Al₃Se₂S in Cm, #8 / PET-OMAD-S+D3(BJ) (machine-learned potential) / GH 21.71 GPa / VRH-averaged elastic modulus E 54.66 GPa
La₃Ti₂N₃O₄ in I4̄m2, #119, -2% [110] uniaxial strain / MACE-MPA-0 (machine-learned potential) / V/N 13.3 Å³ per atom
CaZrO3 in Cm / rigid-ion Morse (force field) / GH 36.55 GPa / VRH-averaged elastic modulus E 98.47 GPa / Hill-averaged Poisson ratio 0.347 / polycrystalline longitudinal elastic wave velocity vl 5.918 km s⁻¹ / transverse elastic wave velocity in the polycrystal 2.864 km s⁻¹ / Debye temperature ΘD from the average sound velocity 403.8 K; vs lab value: CaZrO3 (Pnma): Young's modulus 180 GPa (ceramic)
SnGe₃TeSe₃ in Pm, #6, (001)-plane biaxial strain: +2.4% / DFT-r2SCAN / CBM effective mass 0.27 m_e